r2SCAN gives Ti4Mn3Ga (space group Pmmm, orthorhombic) a reflectance (450 nm) of 48 %, a reflectance (550 nm) of 45 %, a reflectance (633 nm) of 48 % and a reflectance (650 nm) of 49 %. r2SCAN predicts that Nb2FeAl3 (space group P63/mmc, hexagonal) has a field gradient Vzz (Nb) of 0.93 ×10²¹ V/m², a field gradient's asymmetry (Nb) of 0.00, a quadrupole coupling size (Nb) of 7.17 MHz, a highest NQR line (Nb) of 1.20 MHz, a field gradient Vzz (Fe) of 1.44 ×10²¹ V/m² and a field gradient's asymmetry (Fe) of 0.00. r2SCAN predicts that Rh3Zn7 (space group C2/m, monoclinic) has an electrons per atom (filled shells, Rh 4d) of 8.8, a band centre from the Fermi level (filled shells, Rh 4d) of -2.46 eV, an electrons per atom (filled shells, Zn 3d) of 10 and a band centre from the Fermi level (filled shells, Zn 3d) of -7.62 eV. r2SCAN+rVV10 gives Sr3ScP3 (space group Pnma, orthorhombic) an electrons per atom (filled shells, Sc 3d) of 1.7, an electrons per atom (filled shells, P 3p) of 4.7 and a band centre from the valence band top (filled shells, P 3p) of -1.12 eV. HSE06 gives RbCdMnBr5 (space group C2/c, monoclinic) a calculated band gap of 3.8 eV. r2SCAN+rVV10 predicts that CsNaTcBr6 (space group P-31c, trigonal) has a field gradient Vzz (Br) of 34.0 ×10²¹ V/m², a field gradient's asymmetry (Br) of 0.10, a quadrupole coupling size (Br) of 253 MHz and a highest NQR line (Br) of 127 MHz. r2SCAN predicts that YCo2Ga2B (space group P4/mmm) has a resistivity times mean free path along worst axis of 24.7 ×10⁻¹⁶ Ω m² and a spin polarisation of current of 70 %. r2SCAN gives ordered Ta0.5Nb0.5Pd2 (space group Pmmm, orthorhombic) a resistivity times mean free path along worst axis of 18.3 ×10⁻¹⁶ Ω m². r2SCAN+U gives MgZn4Co6O16 (space group Cm) an electron density of states mass of 3.9 m_e, an effective density of conduction states at 300 K of 1.9e+20 per cm³, a distance to the next conduction band of its spin of 0.29 eV, a distance to the conduction bottom of the other spin of 0.56 eV, a hole mass of 11 m_e and a hole density of states mass of 7.6 m_e. r2SCAN+rVV10 gives La2BiAs3 (space group Imm2, orthorhombic) a hole mass (along a) of 0.24 m_e, a hole mass (along c) of 0.32 m_e and a hole mass (along b) of 2.3 m_e. r2SCAN predicts that Ca2Ir3Zn (space group R-3m, rhombohedral) has a formation energy of -0.5 eV/atom. r2SCAN predicts that Y2TiNbGe2 (space group P-4m2, tetragonal) has an electrons per atom (filled shells, Y 4d) of 2.0, a band centre from the Fermi level (filled shells, Y 4d) of -1.79 eV, an electrons per atom (filled shells, Ti 3d) of 2.8, a band centre from the Fermi level (filled shells, Ti 3d) of -1.20 eV, an electrons per atom (filled shells, Nb 4d) of 4.4 and a band centre from the Fermi level (filled shells, Nb 4d) of -1.55 eV.